Calculated properties

Crystal	Symmetry	System	Method	Remark	Result
(110)-oriented CrAl surface	Imma	6.1 Å thick	TASK	doubtful	magnetic moment per atom 1.0 μB/atom
brownmillerite C2A	-	-	DFT-LDA	-	calculated largest Eg near the Fermi energy 3.632 eV; calculated E_gap (HOMO-LUMO) 3.632 eV